Computed values

Task: estimate the PBEsol+SOC result for CaSmPd2As2 (P-3m1).
Answer: average DOS within approximately ±0.2 eV of the Fermi level 1.516 states/eV per atom, maximum spin magnetic moment on a single atom 5.266 μB and magnitude of the largest atomic orbital magnetic moment 1.865 μB

Q: What does PBEsol give for monoclinic MnNi<sub>2</sub>Co<sub>3</sub> (C2/m, #12)?
A: The average DOS within approximately ±0.2 eV of the Fermi level is 1.646 states/eV per atom, the electron spin polarization in an energy window around E<sub>F</sub> is -12.44 % and the maximum spin magnetic moment on a single atom is 2.112 μB.

Q: What does LDA give for rhombohedral Ca<sub>2</sub>Au<sub>3</sub>P (R-3m, #166) (cell parameters taken from Ca<sub>2</sub>Rh<sub>3</sub>P)?
A: The average DOS within approximately ±0.2 eV of the Fermi level is 0.348 states/eV per atom.

Q: What does r2SCAN give for Ni3AlZn2Ga (C2/m) (-2.4% biaxial strain in the (010) plane)?
A: The average DOS within approximately ±0.2 eV of the Fermi level is 0.456 states/eV per atom, the E(ε) − E(0) is 14.30 meV per atom and the average in-plane stress (σ<sub>xx</sub> + σ<sub>yy</sub>)/2 (tensile > 0) is -7.576 GPa.

Q: What does TASK give for tetragonal V<sub>5</sub>S<sub>4</sub> (I4/m, #87)?
A: The average DOS within approximately ±0.2 eV of the Fermi level is 0.577 states/eV per atom.

Task: estimate the r2SCAN result for monoclinic Pd<sub>5</sub>Mg (C2/m, #12).
Answer: average DOS within approximately ±0.2 eV of the Fermi level 1.154 states/eV per atom

Task: estimate the GAM result for monoclinic In<sub>3</sub>Al<sub>2</sub>P<sub>5</sub> (C2/m, #12).
Answer: average DOS within approximately ±0.2 eV of the Fermi level 0.438 states/eV per atom

Q: What does PBEsol give for CdVO3 (I4/mcm)?
A: The average DOS within approximately ±0.2 eV of the Fermi level is 0.415 states/eV per atom, the electron spin polarization in an energy window around E<sub>F</sub> is 7.60 % and the maximum spin magnetic moment on a single atom is 0.139 μB.

Task: estimate the r2SCAN+rVV10 result for tetragonal Sn<sub>3</sub>Ge (I-42d, #122) (cell parameters taken from InSn<sub>3</sub>).
Answer: average DOS within approximately ±0.2 eV of the Fermi level 0.497 states/eV per atom

Task: estimate the WC result for hexagonal Sn<sub>2</sub>S (P6<sub>3</sub>/mmc, #194).
Answer: average DOS within approximately ±0.2 eV of the Fermi level 0.390 states/eV per atom

Q: What does PBEsol give for CdAg3 (C2/m)?
A: The average DOS within approximately ±0.2 eV of the Fermi level is 0.248 states/eV per atom, the average electron speed at the Fermi level is 12.61 10⁵ m/s and the relative total energy (Pm-3m phase taken as zero) is 9.04 meV per atom.

Task: estimate the rVV10 result for hexagonal CS<sub>2</sub> (P6<sub>3</sub>/mmc, #194).
Answer: average DOS within approximately ±0.2 eV of the Fermi level 0.702 states/eV per atom and relative total energy (Cmce phase taken as zero) 1504 meV per atom

Task: estimate the r2SCAN result for Ru2RhNi2Ti5 (R-3m).
Answer: average DOS within approximately ±0.2 eV of the Fermi level 0.859 states/eV per atom

Task: estimate the optB88-vdW result for tetragonal La<sub>2</sub>Zn<sub>5</sub>Al<sub>3</sub> (P-4m2, #115) (at p = 4.5 GPa) (remark: doubtful).
Answer: average DOS within approximately ±0.2 eV of the Fermi level 0.394 states/eV per atom

Task: estimate the WC result for tetragonal HfIrSi<sub>5</sub> (P4/mmm, #123).
Answer: average DOS within approximately ±0.2 eV of the Fermi level 0.561 states/eV per atom

Q: What does PBEsol give for monoclinic Ga<sub>4</sub>N<sub>2</sub>PAs (Cm, #8)?
A: The average DOS within approximately ±0.2 eV of the Fermi level is 0.115 states/eV per atom.

Q: What does r2SCAN give for orthorhombic SrCuSe<sub>2</sub> (Cmcm, #63) (biaxial ε<sub>∥</sub> = -2.4%, (001) plane)?
A: The average DOS within approximately ±0.2 eV of the Fermi level is 0.132 states/eV per atom, the E(ε) − E(0) is 9.718 meV per atom and the average in-plane stress (σ<sub>xx</sub> + σ<sub>yy</sub>)/2 (tensile > 0) is -2.552 GPa.

Q: What does MS1 give for MnP-type NiSi (shear strain of +2.25% between the [001] and [010] directions)?
A: The average DOS within approximately ±0.2 eV of the Fermi level is 0.268 states/eV per atom.

Task: estimate the rev-vdW-DF2 result for tetragonal MoPd<sub>7</sub> (I4/mmm, #139).
Answer: average DOS within approximately ±0.2 eV of the Fermi level 0.930 states/eV per atom

Task: estimate the OFR2 result for rhombohedral MgHf<sub>2</sub>Pt<sub>4</sub>Zn (R-3m, #166) (+2.4% uniaxial deformation along [0001], cell otherwise fixed).
Answer: average DOS within approximately ±0.2 eV of the Fermi level 0.498 states/eV per atom

Q: What does PBEsol give for tetragonal MnCo<sub>2</sub>Al<sub>3</sub> (P4/mmm, #123)?
A: The average DOS within approximately ±0.2 eV of the Fermi level is 0.492 states/eV per atom, the electron spin polarization in an energy window around E<sub>F</sub> is -19.16 %, the Voigt–Reuss–Hill shear modulus is 108.4 GPa, the isotropic Young's modulus in the Voigt–Reuss–Hill (VRH) scheme is 269.6 GPa, the second-order elastic constant C<sub>11</sub> is 301.6 GPa and the second-order elastic constant C<sub>12</sub> is 115.4 GPa.

Task: estimate the r2SCAN+D3(BJ) result for trigonal Nb<sub>2</sub>ZrSe<sub>4</sub>Te<sub>2</sub> (P-3m1, #164).
Answer: average DOS within approximately ±0.2 eV of the Fermi level 0.536 states/eV per atom

Task: estimate the HSE06 result for ThSi2-type YSi<sub>2</sub> (I4<sub>1</sub>/amd, #141) (biaxial ε<sub>∥</sub> = +3.6%, (001) plane).
Answer: average DOS within approximately ±0.2 eV of the Fermi level 0.402 states/eV per atom and average in-plane stress (σ<sub>xx</sub> + σ<sub>yy</sub>)/2 (tensile > 0) 1.880 GPa

Task: estimate the r2SCAN result for tetragonal LaOs<sub>2</sub>Zn<sub>2</sub>C (P4/mmm, #123).
Answer: average DOS within approximately ±0.2 eV of the Fermi level 0.531 states/eV per atom, Voigt–Reuss–Hill shear modulus 100.2 GPa, isotropic Young's modulus in the Voigt–Reuss–Hill (VRH) scheme 252.6 GPa, second-order elastic constant C<sub>11</sub> 394.3 GPa, second-order elastic constant C<sub>12</sub> 110.6 GPa and second-order elastic constant C<sub>13</sub> 91.85 GPa

Task: estimate the GAM result for cubic Ni<sub>7</sub>Sb (Fm-3m, #225).
Answer: average DOS within approximately ±0.2 eV of the Fermi level 1.385 states/eV per atom, electron spin polarization in an energy window around E<sub>F</sub> -65.21 % and maximum spin magnetic moment on a single atom 0.727 μB

Q: What does PBEsol give for tetragonal AuAlTeSe (P4mm, #99)?
A: The average DOS within approximately ±0.2 eV of the Fermi level is 0.241 states/eV per atom.

Q: What does r2SCAN give for hexagonal ZrNi<sub>7</sub> (P-6m2, #187) (cell parameters taken from NbNi<sub>7</sub>)?
A: The average DOS within approximately ±0.2 eV of the Fermi level is 1.294 states/eV per atom, the electron spin polarization in an energy window around E<sub>F</sub> is -69.20 %, the Voigt–Reuss–Hill shear modulus is 67.52 GPa, the isotropic Young's modulus in the Voigt–Reuss–Hill (VRH) scheme is 184.6 GPa, the second-order elastic constant C<sub>11</sub> is 318.3 GPa and the second-order elastic constant C<sub>12</sub> is 195.3 GPa.

When Mn3Si (Heusler type, Fm-3m) is measured, the ordered moment is 2 μB (for Mn, Mn I site, approximate).
Q: What does TM give for Mn3Si (Pm-3m)?
A: The average DOS within approximately ±0.2 eV of the Fermi level is 0.970 states/eV per atom, the average electron speed at the Fermi level is 2.047 10⁵ m/s, the electron spin polarization in an energy window around E<sub>F</sub> is 56.53 % and the maximum spin magnetic moment on a single atom is 1.718 μB.

Task: estimate the r2SCAN result for monoclinic Zr<sub>2</sub>Pd<sub>7</sub> (C2/m, #12) (cell parameters taken from Zr<sub>2</sub>Ni<sub>7</sub>).
Answer: average DOS within approximately ±0.2 eV of the Fermi level 0.516 states/eV per atom

Task: estimate the PBEsol result for tetragonal ZrNi<sub>2</sub>Si<sub>2</sub> (I4/mmm, #139) (shear strain of +4.5% between the [100] and [001] directions).
Answer: average DOS within approximately ±0.2 eV of the Fermi level 0.578 states/eV per atom, E(ε) − E(0) 8.721 meV per atom and shear stress σ<sub>s</sub> 4.625 GPa

Q: What does MS2 give for monoclinic Nb<sub>2</sub>TaMo<sub>6</sub> (C2/m, #12) (uniaxial strain ε = -4.5% along [100])?
A: The average DOS within approximately ±0.2 eV of the Fermi level is 0.508 states/eV per atom.

Task: estimate the PBEsol result for orthorhombic TiAg<sub>5</sub> (Cmmm, #65) (cell parameters taken from MnAg<sub>5</sub>).
Answer: average DOS within approximately ±0.2 eV of the Fermi level 0.792 states/eV per atom, electron spin polarization in an energy window around E<sub>F</sub> 32.06 % and maximum spin magnetic moment on a single atom 0.764 μB